First-principles data

PBE predicts that a neutral Pt vacancy in Li2PtOsO6 (space group R-3) (40-atom cell) has an electronic density of states near the Fermi level (within about 0.4 eV) of 0.330 states/eV per atom. optB88-vdW gives a neutral Ge monovacancy (VGe) (site 2 of 3) in hexagonal ordered Si0.25Ge0.75 (space group P-6m2, No. 187) (32 atoms per supercell) a computed occupied-unoccupied gap of 0.000 eV. PBEsol predicts that a neutral La vacancy in LaPt3Si (space group Pm) (30-atom cell) has an electronic density of states near the Fermi level (within about 0.4 eV) of 0.392 states/eV per atom. PET-OMat-S (machine-learned potential) predicts that orthorhombic Fe3Co4Ni (space group Amm2, No. 38) has a Hill shear modulus of 77.86 GPa, an aggregate Young's modulus Y (VRH) of 163.5 GPa, a frequency of the highest optical mode at Γ in the computed cell of 283.9 1/cm and a ΔH_mix relative to Fe3Co5 (Amm2) and Fe3Ni5 (Amm2) of 0.126 meV/atom.